DFT results

According to r²SCAN, TiZr3O8 [I-42m] (ε_biax = +1.6% in the (001) plane) (remark: doubtful) has a directionally averaged hole effective mass (harmonic mean) of 1.734 mₑ. According to PBEsol+DMFT, Ru3Pt2Ni [P3m1] has a theoretical band gap of 0.0 eV. At the PET-OMAD-S+D3(BJ) (machine-learned potential) level, CS2 [Cmce] (at 2 GPa) (remark: doubtful: it relaxed to a cell whose proportions differ from the given one's by over 8%) shows a cell volume per atom of 20 Å³/atom. Experiment gives unstrained BaO (Fm-3m) a refractive index of 1.98 (at 589.3 nm, 293 K). At the GW (G₀W₀@PBEsol) level, NiAs-type barium monoxide (ε_biax = -0.8% in the (11-20) plane) shows an absorption edge at α = 10 μm⁻¹ of 4.883 eV, a spectral reflectance at 589 nm of 11.84 %, an optical constant n at 589 nm of 2.049, an imaginary refractive index (589 nm) of 0.000, an optical constant n at 193 nm of 2.301 and an imaginary refractive index (193 nm) of 0.785. At the GGA-PBEsol level, LaCa3NP2 [Immm] shows an enthalpy of formation of -1.2 eV atom⁻¹. At the N12 level, Ti3Y5N8 [R-3m] (uniaxial strain ∥ [1-100]: +1.6%) shows a theoretical band gap of 0.0 eV. According to PET-MAD-S 1.6 (machine-learned potential), PbSnPd5 [P4/mmm] (uniaxial strain ∥ [001]: -0.5%) has a cell volume per atom of 18 Å³/atom. At the PBEsol+SOC level, PuSbTe [P4/nmm] shows an electronic density of states near the Fermi level (within about 0.2 eV) of 2.155 states/eV per atom, a maximum local spin moment of 4.642 μB and a largest orbital moment magnitude on any atom of 2.467 μB.